Calculations on Ba2LaPd4Sn3 (P-4m2) with r2SCAN yield a Pd 4d PDOS per atom integrated over occupied states of 9.4, a band center ε_4d − EF of occupied Pd states of -3.16 eV, a Sn 5s PDOS per atom integrated over occupied states of 1.5, a band center ε_5s − EF of occupied Sn states of -7.42 eV, a Sn 5p PDOS per atom integrated over occupied states of 3.1 and a band center ε_5p − EF of occupied Sn states of -2.34 eV.

Calculations on TlGeAsO4 (P21/m) with r2SCAN+rVV10 yield a Ge 4p PDOS per atom integrated over occupied states of 1.0, a centre of gravity of the occupied Ge 4p states with respect to the top of the valence band of -4.68 eV, an As 4s PDOS per atom integrated over occupied states of 1.3, a centre of gravity of the occupied As 4s states with respect to the top of the valence band of -7.32 eV, an As 4p PDOS per atom integrated over occupied states of 1.7 and a centre of gravity of the occupied As 4p states with respect to the top of the valence band of -4.27 eV.

Calculations on lutetium scandium oxide (LuScO3) (P63/mmc) with r2SCAN yield an O 2p PDOS per atom integrated over occupied states of 5.0 and a centre of gravity of the occupied O 2p states with respect to the top of the valence band of -2.23 eV.

Calculations on Y12Co5Ga (Immm) with r2SCAN yield a Ga 4p PDOS per atom integrated over occupied states of 2.7 and a band center ε_4p − EF of occupied Ga states of -1.39 eV.

With r2SCAN, we obtain for Pt12AgIn3 (P4/mmm) a Pt 5d PDOS per atom integrated over occupied states of 9.0, a band center ε_5d − EF of occupied Pt states of -3.12 eV, an Ag 4d PDOS per atom integrated over occupied states of 9.8, a band center ε_4d − EF of occupied Ag states of -4.46 eV, an In 5s PDOS per atom integrated over occupied states of 1.1 and a band center ε_5s − EF of occupied In states of -6.67 eV.

Calculations on MnPt5 (C2/m) with r2SCAN yield a Mn 3d PDOS per atom integrated over occupied states of 5.5, a band center ε_3d − EF of occupied Mn states of -3.02 eV, a Pt 5d PDOS per atom integrated over occupied states of 9.0 and a band center ε_5d − EF of occupied Pt states of -3.41 eV.

With r2SCAN, we obtain for A-type gadolinium(III) oxide a Gd 5d PDOS per atom integrated over occupied states of 1.2, a centre of gravity of the occupied Gd 5d states with respect to the top of the valence band of -2.31 eV, a Gd 4f PDOS per atom integrated over occupied states of 7.1, a centre of gravity of the occupied Gd 4f states with respect to the top of the valence band of -2.16 eV, an O 2p PDOS per atom integrated over occupied states of 4.9 and a centre of gravity of the occupied O 2p states with respect to the top of the valence band of -1.69 eV.

With r2SCAN, we obtain for Pt7Ga2Sn (I4/mmm) a Pt 5d PDOS per atom integrated over occupied states of 9.0, a band center ε_5d − EF of occupied Pt states of -3.20 eV, a Ga 4s PDOS per atom integrated over occupied states of 1.2, a band center ε_4s − EF of occupied Ga states of -7.79 eV, a Ga 4p PDOS per atom integrated over occupied states of 2.3 and a band center ε_4p − EF of occupied Ga states of -4.21 eV.